DFT results

A statistically disordered mixed crystal of Nb₀.₇₅Gd₀.₂₅B₂ (P6/mmm) was studied in r2SCAN, where its mixing energy equals -6.7 meV per atom, its ΔH_mix/[x(1 − x)] equals -0.108 eV per shared site, its net magnetic spin moment μ_spin equals 0.57 μ_B/atom, its ρ_calc equals 7.32 g cm⁻³ and its (V − V_Vegard)/V_Vegard equals -1.0 %.

Within r2SCAN, a statistically disordered mixed crystal of (Ta₀.₂₅Ti₀.₇₅)₂AlC (P6₃/mmc) is found to have a mixing energy of -22.4 meV per atom, a ΔH_mix/[x(1 − x)] of -0.239 eV per shared site, a ρ_calc of 6.00 g cm⁻³ and a (V − V_Vegard)/V_Vegard of -0.2 %.

Within r²SCAN+U, a statistically disordered mixed crystal of BaCr₀.₇₅Co₀.₂₅P₂O₇ (P1̄) is found to have a mixing energy of 1.5 meV per atom, a ΔH_mix/[x(1 − x)] of 0.087 eV per shared site, a net magnetic spin moment μ_spin of 0.00 μ_B/atom, a ρ_calc of 4.17 g cm⁻³ and a (V − V_Vegard)/V_Vegard of 0.2 %.

Within r²SCAN+rVV10, a statistically disordered mixed crystal of GaSbP (75.6% P) (F4̄3m) is found to have a mixing energy of 43.0 meV per atom, a ΔH_mix/[x(1 − x)] of 0.466 eV per shared site, a ρ_calc of 4.66 g cm⁻³ and a (V − V_Vegard)/V_Vegard of -0.3 %.